Computed values

interstitial F in non-crystalline In2O3 (at a site where it rests at charge -1 as a fluoride ion, with F bonded to In at 2.29 Å, In at 2.29 Å, In at 2.56 Å, Fermi level at the conduction band minimum, against ½F2) was studied in DD-PBE0 (remark: a learned potential made the glass; not checked against measurements; one site in one model), where its charged-state formation energy (q = -1) equals -3.34 eV. the N adatom on Cp-covered Mo(110) (2.3 Cp nm⁻²) (1.75 nm² cell) was studied in RPBE//rev-vdW-DF2 (remark: the same calculation in rev-vdW-DF2 missed its lab check on clean surfaces), where its ΔEf [NH3(g)/H2(g) reference] equals -0.56 eV. Within HISS, interstitial B near the interface of HfO2/SiO2 on Si(001) (model 2) (0.0 Å into the amorphous SiO2 from interface 3, the second interface of SiO2 with HfO2, bonded to 2 O at charge +3, bonded to 2 Hf + 1 O at charge -1, Fermi level at the VBM of Si, against α-rhombohedral B) (remark: one site in one model; includes a wider rearrangement of the stack; not converged with the cell's size; its depth differs with its charge; not checked against measurements) is found to have a ΔHf (q = +3) of 1.26 eV. Within rev-vdW-DF2, SiH3SiHSiH3/NiSi(111) (Ni/Si termination, acac precoverage 1.9 × 10¹⁴ cm⁻²) (1.54 nm² cell, acac: acetylacetonate) (remark: this method missed its lab check on clean surfaces) is found to have a ΔEf [SiH4(g)/H2(g) reference] of -0.96 eV. N vacancy close to the GaN(1-100)/Si3N4 interface (1.3 Å into the amorphous Si3N4 from interface 2, at a site bonded to 3 Si, Fermi level at the VBM of GaN, against N2 molecules) was studied in r2SCAN (remark: one site in one model; the defect moves or rebonds away from this site; not converged with the cell's size; not checked against measurements), where its ΔHf (q = +3) equals -2.72 eV and its ΔHf (q = +2) equals -1.35 eV. Within HISS, fluorine substituting for oxygen in amorphous gallium zinc oxide with Ga:Zn = 1:2 (at an O site originally bonded to Ga at 1.89 Å, Ga at 1.95 Å, Zn at 2.09 Å, Zn at 2.15 Å, Fermi level at the conduction band minimum, against ½F2 and ½O2) (remark: a learned potential made the glass; not checked against measurements; one site in one model; may include the glass's own relaxation) is found to have a charged-state formation energy (q = +1) of 0.21 eV and a charged-state formation energy (q = -1) of -0.17 eV. Within HISS, As on Si's site near the interface of SiO2 on Si0.75Ge0.25(001) strained to Si (1.2 Å into the amorphous SiO2 from interface 1, at a site bonded to 4 O, Fermi level at the VBM of Si0.75Ge0.25, against grey As and Si) (remark: one site in one model; includes a wider rearrangement of the stack; not checked against measurements) is found to have a ΔHf (q = +1) of 5.33 eV and a ΔHf (q = 0) of 5.78 eV. adsorbed SiH3SiH2SiH2 on Si-terminated TaSi2(10-12) carrying 9.2 pre-adsorbed Cl per nm² (1.53 nm² cell) was studied in rev-vdW-DF2 (remark: this method missed its lab check on clean surfaces; the surface itself rearranges; the layer rearranges into a higher form than its reference, and a lower one may exist; the layer has a lower arrangement that the search missed; may include a further rebuilding of the surface; the layer is metastable), where its ΔEf [SiH4(g)/H2(g) reference] equals 0.58 eV. Within optB88-vdW//rev-vdW-DF2, (CH3)3CN adsorbed on Si-terminated tetragonal MoSi2(112) precovered with 7.3 N per nm² (1.24 nm² cell) (remark: the same calculation in rev-vdW-DF2 missed its lab check on clean surfaces; the surface itself rearranges; an adsorbed state may be short-lived; the layer has a lower arrangement that the search missed; may include a further rebuilding of the surface) is found to have a ΔEf (vs. CH4(g), NH3(g), H2(g)) of 1.72 eV. SiCl2OH adsorbate on Mo5Si3(110), Si-terminated was studied in optB88-vdW//rev-vdW-DF2 (remark: the same calculation in rev-vdW-DF2 missed its lab check), where its formation energy relative to H2O(g), SiH4(g), HCl(g) and H2(g) equals -3.92 eV. AlH(CH3)/RuAl(100) (Al-terminated) with 3.1 Cp/nm² preadsorbed (1.61 nm² cell) was studied in rev-vdW-DF2 (remark: this method missed its lab check on clean surfaces), where its formation energy using bulk aluminum and the gas-phase CH4 molecule as references equals 0.24 eV. Within RPBE//rev-vdW-DF2, CC(O)CC(CF2)O adsorbed on Al/Cu-terminated η2-CuAl(001) (axes b < c < a) (remark: the same calculation in rev-vdW-DF2 missed its lab check) is found to have a formation energy relative to CH4(g), H2O(g), HF(g) and H2(g) of 10.44 eV. Within rev-vdW-DF2, SiH3 adsorbed on Si-terminated IrSi(011) (axes b < a < c) precovered with 8.9 CH3 per nm² (1.57 nm² cell) (remark: this method missed its lab check on clean surfaces; the layer has a lower arrangement that the search missed) is found to have a ΔEf [SiH4(g)/H2(g) reference] of -0.79 eV. interstitial oxygen in low-density amorphous InGaZnO4 (5.53 g/cm³) (at a site where it rests at charge 0 as a peroxide ion, with O bonded to Ga at 1.86 Å, and O bonded to Zn at 2.12 Å, Zn at 2.14 Å, In at 2.22 Å, Fermi level at the conduction band minimum, against ½O2) was studied in HSE06 (remark: a learned potential made the glass; not checked against measurements, and a related check on crystals missed; one site in one model; a lower form exists), where its charged-state formation energy (q = -2) equals -1.02 eV. interstitial C near the interface of Al2O3 on 4H-SiC(0001) (1.7 Å into the amorphous Al2O3 from interface 2, the C face, (000-1), of 4H-SiC against Al2O3, bonded to 1 Al + 2 O at charge 0, bonded to 2 Al + 1 O at charge -4, Fermi level at the VBM of 4H-SiC, against graphite) was studied in HSE06 (remark: one site in one model; includes a wider rearrangement of the stack; not converged with the cell's size; not checked against measurements), where its ΔHf (q = 0) equals 2.32 eV. H interstitial close to the Ge(001)/SiO2 interface (1.0 Å into the amorphous SiO2 from interface 2, bonded to 1 O at charge +1, bonded to 1 O at charge -1, Fermi level at the VBM of Ge, against H2 molecules) was studied in HISS (remark: one site in one model; includes a wider rearrangement of the stack; the H stays a proton, with its electrons on the stack's own atoms; not checked against measurements), where its ΔHf (q = -1) equals 1.47 eV. Within rev-vdW-DF2, SiH3SiHSiH3 on the CH2CHCH2-modified NiSi2(111) slab (silicon termination, initial CH2CHCH2 surface density 5.2 per nm²) (1.15 nm² cell) (remark: this method missed its lab check on clean surfaces; the surface itself rearranges; the layer has a lower arrangement that the search missed; the search may have missed a lower arrangement of the layer) is found to have a ΔEf [SiH4(g)/H2(g) reference] of 0.61 eV and a change in adsorption energy relative to the clean surface (positive = weaker binding) of 1.46 eV. Within HSE06, interstitial hydrogen close to the interface of o-HfO2(100) with amorphous SiO2 (0.7 Å into the amorphous SiO2 from interface 1, bonded to 1 O at charge +1, bonded to 1 Si at charge -1, Fermi level at the VBM of orthorhombic HfO2, against H2 molecules) (remark: one site in one model; not checked against measurements) is found to have a ΔHf (q = +1) of -3.89 eV, a ΔHf (q = 0) of 3.35 eV and a ΔHf (q = -1) of 4.30 eV. C interstitial near the amorphous HfO2/amorphous InGaZn4O7 interface (1.1 Å into the amorphous InGaZn4O7 from interface 2, bonded to 3 O at charge +4, bonded to 1 In + 2 O at charge 0, Fermi level at the VBM of amorphous InGaZn4O7, against graphite) was studied in r2SCAN (remark: one site in one model; its depth differs with its charge; not checked against measurements), where its ΔHf (q = +3) equals -2.53 eV and its ΔHf (q = +2) equals -1.31 eV. Within HISS, substitutional N on an O site near the amorphous Al2O3/amorphous InGa3Zn2O8 interface (6.3 Å into the amorphous InGa3Zn2O8 from interface 1, at a site bonded to 1 Ga + 2 In + 1 Zn, Fermi level at the VBM of amorphous InGa3Zn2O8, against N2 molecules and O2 molecules) (remark: one site in one model; includes a wider rearrangement of the stack; not converged with the cell's size; an unsure charge correction; not checked against measurements) is found to have a ΔHf (q = +5) of -9.85 eV and a ΔHf (q = +3) of -4.41 eV. Within r²SCAN+rVV10//rev-vdW-DF2, AlH(CH3) adsorbed on Al/Sc-terminated Al3Sc(111) precovered with 8.6 Br per nm² (1.16 nm² cell) (remark: the same calculation in rev-vdW-DF2 missed its lab check on clean surfaces; an adsorbed state may be short-lived) is found to have a formation energy using bulk aluminum and the gas-phase CH4 molecule as references of 0.50 eV and a change in adsorption energy relative to the clean surface (positive = weaker binding) of 0.80 eV. CHNH2 adsorbed on Al/Cu-terminated θ-CuAl2(101) was studied in rev-vdW-DF2 (remark: this method missed its lab check), where its ΔEf (vs. CH4(g), NH3(g), H2(g)) equals 1.33 eV. V_Ga near the HfO2/(110)-oriented GaAs interface (3.3 Å into the GaAs from interface 2, the lower (110) face of GaAs against HfO2, at a site bonded to 4 As, Fermi level at the VBM of GaAs, against α-Ga) was studied in HSE06 (remark: one site in one model; a hybrid's energy for a metal is a doubtful reference; not checked against measurements), where its ΔHf (q = 0) equals 3.68 eV, its ΔHf (q = -2) equals 4.15 eV and its ΔHf (q = -3) equals 4.80 eV. Within r²SCAN+rVV10//rev-vdW-DF2, CCCHCC adsorbed on Al/Co-terminated CoAl(110) precovered with 5.5 AlCl per nm² (0.91 nm² cell) (remark: the same calculation in rev-vdW-DF2 missed its lab check on clean surfaces; the slab's lower magnetic state isn't used) is found to have a ΔEf [CH4(g)/H2(g) reference] of 8.67 eV and a change in adsorption energy relative to the clean surface (positive = weaker binding) of 1.19 eV. Within HISS, self-trapped holes (a peroxide at charge +2) in amorphous In-Zn oxide (In:Zn = 5:1) (on atoms within a few Å of an O site at the top of the valence band, originally bonded to Zn at 1.94 Å, In at 2.08 Å, In at 2.11 Å, Zn at 2.18 Å, Fermi level at the conduction band minimum, against the perfect film) (remark: a learned potential made the glass; not checked against measurements, and a related check on crystals missed; one site in one model) is found to have a charged-state formation energy (q = +2) of 1.47 eV. BH2 adsorbed on Cl-precovered Ru(0001) with 6.9 Cl atoms per nm² (1.02 nm² cell) was studied in optB88-vdW//rev-vdW-DF2 (remark: the same calculation in rev-vdW-DF2 missed its lab check on clean surfaces), where its ΔEf [BH3(g)/H2(g) reference] equals -1.41 eV and its change in adsorption energy relative to the clean surface (positive = weaker binding) equals 0.69 eV. Within r²SCAN+rVV10//rev-vdW-DF2, CH3C(O)CC(CH3)O adsorbed on Co/Si-terminated CoSi2(110) (remark: the same calculation in rev-vdW-DF2 missed its lab check; the surface itself rearranges) is found to have a ΔEf (vs. CH4(g), H2O(g), H2(g)) of 4.54 eV. gallium substituting for silicon near the interface of amorphous SiO2 on amorphous InGaZnO4, model 2 (1.6 Å into the amorphous SiO2 from interface 1, at a site bonded to 4 O, Fermi level at the VBM of amorphous InGaZnO4, against α-Ga and Si) was studied in HISS (remark: one site in one model; a hybrid's energy for a metal is a doubtful reference; not checked against measurements), where its ΔHf (q = -1) equals 6.82 eV. Ta(CH3O)4(NH3) adsorbed on the N-terminated (10-11) surface of ε-TaN was studied in optB88-vdW//rev-vdW-DF2 (remark: the same calculation in rev-vdW-DF2 missed its lab check), where its reaction energy of formation from solid tantalum and the gases CH4, H2O, NH3 and H2 equals -4.09 eV. Pt(CH3)3Cp adsorbed on Si-terminated PtSi(011) (axes b < a < c) precovered with 17.7 Pt per nm² (1.58 nm² cell) was studied in rev-vdW-DF2 (remark: this method missed its lab check on clean surfaces), where its formation energy (against Pt(CH3)3Cp(g)) equals -1.89 eV. Within r²SCAN+rVV10//rev-vdW-DF2, Ir(cod)Cp adsorbed on Ir(211) precovered with 7.7 NH per nm² (1.82 nm² cell, cod: 1,5-cyclooctadiene) (remark: the same calculation in rev-vdW-DF2 missed its lab check on clean surfaces) is found to have a formation energy (against Ir(cod)Cp(g)) of -1.71 eV and a change in adsorption energy relative to the clean surface (positive = weaker binding) of 2.88 eV. Within HSE06, extra C atom at an interstitial site near the SiO2/Si3N4 interface (1.3 Å into the amorphous SiO2 from interface 2, bonded to 1 N + 1 O + 1 Si at charge +2, bonded to 1 O + 2 Si at charge -2, Fermi level at the VBM of amorphous Si3N4, against graphite) (remark: one site in one model; not checked against measurements) is found to have a ΔHf (q = -1) of 5.34 eV and a ΔHf (q = -2) of 9.12 eV.